First-principles data

ScPd2Zn2 (space group R-3m) by r²SCAN -> closest Pd–Zn contact distance 2.66 angstrom, closest Sc–Pd contact distance 2.71 angstrom
Cs2Se6UY2 (space group C2/m, no. 12) by r2SCAN+rVV10 -> closest U–Se contact distance 2.85 angstrom, closest Y–Se contact distance 2.87 angstrom, closest Cs–Se contact distance 3.59 angstrom
C2CdO6Tl2 (space group R-3m, no. 166) by r2SCAN+rVV10 -> closest C–O contact distance 1.29 angstrom, closest Cd–O contact distance 2.27 angstrom, closest Tl–O contact distance 2.86 angstrom
Fe4Ni3V (space group Immm, no. 71) by r²SCAN -> shortest Fe–Fe distance 2.48 angstrom, closest Fe–Ni contact distance 2.48 angstrom, closest V–Ni contact distance 2.48 angstrom
YCoIr (space group Imma) by r²SCAN -> shortest Co–Co distance 2.50 angstrom, closest Co–Ir contact distance 2.60 angstrom, closest Y–Co contact distance 2.95 angstrom
Rb2Ge4O7 (space group P-3m1) by r²SCAN -> closest Ge–O contact distance 1.73 angstrom, closest Rb–O contact distance 2.98 angstrom
B4Ta3Ti3 (space group Amm2, no. 38) by r²SCAN -> shortest B–B distance 1.82 angstrom, closest Ta–B contact distance 2.42 angstrom, closest Ti–B contact distance 2.42 angstrom
Br3CoH4N (space group P-1, no. 2) by r2SCAN+U+rVV10 -> closest N–H contact distance 1.03 angstrom, closest H–Br contact distance 2.43 angstrom, closest Co–Br contact distance 2.57 angstrom